Simulation summary

compound & symmetry & theory & remark & electron band mass [m₀] \\
\hline
Sn2HfTiO6 & P4/mmm & PBEsol+U & doubtful & 0.80 \\